Calculations on polar orthorhombic (Pca21) Hf0.5Zr0.5O2 with S on 6.25% of the anion sites (stress-free, one quasi-random Hf16Zr16O60S4 cell, single domain, axis 1 the long one and 3 along the polarization as counted from fluorite) with LDA (remark: not checked against measurements) yield a piezoelectric modulus e33 of -2.03 C/m², a piezoelectric modulus e31 of -0.75 C/m², a piezoelectric modulus e32 of -1.35 C/m², a piezoelectric modulus e15 of -0.03 C/m² and a piezoelectric modulus e24 of 0.73 C/m². Calculations on wurtzite Al0.83Sc0.17N with compensating vacancies on 4.17% of the cation sites and compensating vacancies on 4.17% of the N sites (stress-free, one quasi-random Al38Sc8N46 cell, single domain) with HSE06 yield a piezoelectric modulus e33 of 2.18 C/m², a piezoelectric modulus e31 of -0.72 C/m², a piezoelectric modulus e15 of -0.26 C/m² and an effective piezoelectric stress coefficient e31,f of a clamped film of -1.86 C/m². Calculations on Mg and W co-doped wurtzite GaN (6.25% and 2.08% of cation sites, respectively) (stress-free, one quasi-random Ga44Mg3WN48 cell, single domain) with r2SCAN (remark: not checked against measurements) yield a piezoelectric modulus e33 of 0.79 C/m², a piezoelectric modulus e31 of -0.41 C/m², a piezoelectric modulus e15 of -0.26 C/m² and an effective piezoelectric stress coefficient e31,f of a clamped film of -0.62 C/m². With r2SCAN, we obtain for La-substituted polar orthorhombic ZrO2 with La on 6.25% of cation sites and 1.56% of the O sites vacant to compensate it ((111) film at 0% biaxial strain, one quasi-random Zr30La2O63 cell, single domain, axis 1 the long one and 3 along the polarization as counted from fluorite) (remark: not checked against measurements) a piezoelectric modulus e33 of -1.43 C/m², a piezoelectric modulus e31 of -1.90 C/m², a piezoelectric modulus e32 of -1.88 C/m², a piezoelectric modulus e15 of -0.37 C/m² and a piezoelectric modulus e24 of 0.68 C/m². With PBEsol, we obtain for polar orthorhombic (Pca21) Hf0.5Zr0.5O2 with Gd on 6.25% of the cation sites, Ce on 3.12% of the cation sites and compensating vacancies on 1.56% of the O sites (stress-free, one quasi-random Zr15Hf14Gd2CeO63 cell, single domain, axis 1 the long one and 3 along the polarization as counted from fluorite) (remark: not checked against measurements) a piezoelectric modulus e33 of -1.31 C/m², a piezoelectric modulus e31 of -1.11 C/m², a piezoelectric modulus e32 of -1.50 C/m², a piezoelectric modulus e15 of -0.12 C/m² and a piezoelectric modulus e24 of 0.71 C/m². Calculations on polar orthorhombic (Pca21) HfO2 ((011) film at -1% biaxial strain, single domain, axis 1 the long one and 3 along the polarization as counted from fluorite) with r2SCAN (remark: not checked against measurements) yield a piezoelectric modulus e33 of -1.23 C/m², a piezoelectric modulus e31 of -1.39 C/m², a piezoelectric modulus e32 of -1.33 C/m², a piezoelectric modulus e15 of -0.16 C/m² and a piezoelectric modulus e24 of 0.70 C/m². With r²SCAN+rVV10, we obtain for Zn and Sn co-doped wurtzite GaN (12.5% and 12.5% of cation sites, respectively) (stress-free, one quasi-random Ga36Zn6Sn6N48 cell, single domain) (remark: not checked against measurements) a piezoelectric modulus e33 of 0.93 C/m², a piezoelectric modulus e31 of -0.49 C/m², a piezoelectric modulus e15 of -0.33 C/m² and an effective piezoelectric stress coefficient e31,f of a clamped film of -0.75 C/m². Calculations on wurtzite GaN doped with 16.7% Yb on the cation sites (stress-free, one quasi-random Ga40Yb8N48 cell, single domain) with PBEsol (remark: not checked against measurements) yield a piezoelectric modulus e33 of 1.27 C/m², a piezoelectric modulus e31 of -0.52 C/m², a piezoelectric modulus e15 of -0.30 C/m² and an effective piezoelectric stress coefficient e31,f of a clamped film of -1.03 C/m². With PBEsol, we obtain for Ba-substituted polar orthorhombic HfO2 with Ba on 6.25% of cation sites and 3.12% of the O sites vacant to compensate it (stress-free, one quasi-random Hf30Ba2O62 cell, single domain, axis 1 the long one and 3 along the polarization as counted from fluorite) (remark: not checked against measurements) a piezoelectric modulus e33 of -1.43 C/m², a piezoelectric modulus e31 of -1.56 C/m², a piezoelectric modulus e32 of -1.76 C/m², a piezoelectric modulus e15 of -0.33 C/m² and a piezoelectric modulus e24 of 0.46 C/m². Calculations on polar orthorhombic (Pca21) ZrO2 ((011) film at +1% biaxial strain, single domain, axis 1 the long one and 3 along the polarization as counted from fluorite) with PBEsol (remark: not checked against measurements) yield a piezoelectric modulus e33 of -1.62 C/m², a piezoelectric modulus e31 of -2.05 C/m², a piezoelectric modulus e32 of -1.97 C/m², a piezoelectric modulus e15 of -0.38 C/m² and a piezoelectric modulus e24 of 0.74 C/m². With HSE06, we obtain for Zn and Sn co-doped wurtzite AlN (8.33% and 8.33% of cation sites, respectively) (stress-free, one quasi-random Al40Zn4Sn4N48 cell, single domain) (remark: not checked against measurements) a piezoelectric modulus e33 of 1.56 C/m², a piezoelectric modulus e31 of -0.62 C/m², a piezoelectric modulus e15 of -0.36 C/m² and an effective piezoelectric stress coefficient e31,f of a clamped film of -1.10 C/m². Calculations on wurtzite Al0.67Sc0.33N doped with 16.7% Ga on the cation sites (stress-free, one quasi-random Al24Sc16Ga8N48 cell, single domain) with PBEsol (remark: not checked against measurements) yield a piezoelectric modulus e33 of 2.42 C/m², a piezoelectric modulus e31 of -0.72 C/m², a piezoelectric modulus e15 of -0.26 C/m² and an effective piezoelectric stress coefficient e31,f of a clamped film of -2.30 C/m². With r2SCAN, we obtain for wz-GaN with Ti and compensating vacancies on 12.5% and 4.17% of the cation lattice sites, respectively (stress-free, one quasi-random Ga40Ti6N48 cell, single domain) (remark: not checked against measurements) a piezoelectric modulus e33 of 0.90 C/m², a piezoelectric modulus e31 of -0.31 C/m², a piezoelectric modulus e15 of -0.22 C/m² and an effective piezoelectric stress coefficient e31,f of a clamped film of -0.58 C/m². Calculations on Sc-substituted polar orthorhombic ZrO2 with Sc on 18.8% of cation sites and 4.69% of the O sites vacant to compensate it (stress-free, one quasi-random Zr26Sc6O61 cell, single domain, axis 1 the long one and 3 along the polarization as counted from fluorite) with HSE06 (remark: not checked against measurements; the polar phase is strongly distorted; a more distorted form of the stress-free polar phase is lower; functionals disagree widely) yield a piezoelectric modulus e33 of 0.00 C/m². With r2SCAN, we obtain for wurtzite GaN with Sc on 41.7% of the cation sites ((0001) film at +3% biaxial strain, one quasi-random Ga28Sc20N48 cell, single domain) (remark: not checked against measurements) a piezoelectric modulus e33 of 3.19 C/m², a piezoelectric modulus e31 of -0.43 C/m², a piezoelectric modulus e15 of -0.06 C/m² and an effective piezoelectric stress coefficient e31,f of a clamped film of -3.07 C/m². With r2SCAN, we obtain for wurtzite GaN doped with 8.33% Sc on the cation sites ((0001) film at +1% biaxial strain, one quasi-random Ga44Sc4N48 cell, single domain) (remark: not checked against measurements) a piezoelectric modulus e33 of 1.09 C/m², a piezoelectric modulus e31 of -0.35 C/m², a piezoelectric modulus e15 of -0.22 C/m² and an effective piezoelectric stress coefficient e31,f of a clamped film of -0.68 C/m². With r2SCAN, we obtain for wurtzite ZnO doped with 50% Mg on the cation sites (stress-free, one quasi-random Zn24Mg24O48 cell, single domain) (remark: not checked against measurements) a piezoelectric modulus e33 of 1.48 C/m², a piezoelectric modulus e31 of -0.64 C/m², a piezoelectric modulus e15 of -0.45 C/m² and an effective piezoelectric stress coefficient e31,f of a clamped film of -1.46 C/m². Calculations on wurtzite Al0.75Sc0.25N with Zn on 18.8% of the cation sites and compensating vacancies on 6.25% of the N sites (stress-free, one quasi-random Al27Sc12Zn9N45 cell, single domain) with LDA (remark: not checked against measurements) yield a piezoelectric modulus e33 of 2.40 C/m², a piezoelectric modulus e31 of -0.54 C/m², a piezoelectric modulus e15 of -0.23 C/m² and an effective piezoelectric stress coefficient e31,f of a clamped film of -2.15 C/m². Calculations on In/Ta co-substituted Pca2₁ Hf0.5Zr0.5O2 (In on 12.5% of cation sites, Ta on 12.5% of cation sites) (stress-free, one quasi-random Hf12Zr12In4Ta4O64 cell, single domain, axis 1 the long one and 3 along the polarization as counted from fluorite) with PBEsol (remark: not checked against measurements) yield a piezoelectric modulus e33 of -1.62 C/m², a piezoelectric modulus e31 of -2.29 C/m², a piezoelectric modulus e32 of -1.63 C/m², a piezoelectric modulus e15 of -0.34 C/m² and a piezoelectric modulus e24 of 0.66 C/m². With PBEsol, we obtain for Ba-substituted polar orthorhombic HfO2 with Ba on 3.12% of cation sites and 1.56% of the O sites vacant to compensate it ((001) film at -1% biaxial strain, one quasi-random Hf31BaO63 cell, single domain, axis 1 the long one and 3 along the polarization as counted from fluorite) (remark: not checked against measurements) a piezoelectric modulus e33 of -1.09 C/m², a piezoelectric modulus e31 of -1.16 C/m², a piezoelectric modulus e32 of -1.53 C/m², a piezoelectric modulus e15 of -0.13 C/m² and a piezoelectric modulus e24 of 0.66 C/m². Calculations on polar orthorhombic (Pca21) ZrO2 with In on 6.25% of the cation sites and compensating vacancies on 1.56% of the O sites ((001) film at 0% biaxial strain, one quasi-random Zr30In2O63 cell, single domain, axis 1 the long one and 3 along the polarization as counted from fluorite) with LDA (remark: not checked against measurements) yield a piezoelectric modulus e33 of -1.49 C/m², a piezoelectric modulus e31 of -0.98 C/m², a piezoelectric modulus e32 of -1.46 C/m², a piezoelectric modulus e15 of -0.07 C/m² and a piezoelectric modulus e24 of 0.75 C/m². With r²SCAN+rVV10, we obtain for wurtzite GaN doped with 8.33% B on the cation sites ((0001) film at +3% biaxial strain, one quasi-random Ga44B4N48 cell, single domain) (remark: not checked against measurements) a piezoelectric modulus e33 of 1.09 C/m², a piezoelectric modulus e31 of -0.09 C/m², a piezoelectric modulus e15 of -0.03 C/m² and an effective piezoelectric stress coefficient e31,f of a clamped film of -0.37 C/m². With HSE06, we obtain for Al/Ta co-substituted Pca2₁ HfO2 (Al on 3.12% of cation sites, Ta on 3.12% of cation sites) (stress-free, one quasi-random Hf30AlTaO64 cell, single domain, axis 1 the long one and 3 along the polarization as counted from fluorite) (remark: not checked against measurements) a piezoelectric modulus e33 of -1.43 C/m², a piezoelectric modulus e31 of -2.35 C/m², a piezoelectric modulus e32 of -1.54 C/m², a piezoelectric modulus e15 of -0.42 C/m² and a piezoelectric modulus e24 of 0.56 C/m². With r2SCAN, we obtain for wurtzite AlN doped with 16.7% Yb on the cation sites (stress-free, one quasi-random Al40Yb8N48 cell, single domain) (remark: not checked against measurements) a piezoelectric modulus e33 of 1.81 C/m², a piezoelectric modulus e31 of -0.69 C/m², a piezoelectric modulus e15 of -0.32 C/m² and an effective piezoelectric stress coefficient e31,f of a clamped film of -1.44 C/m².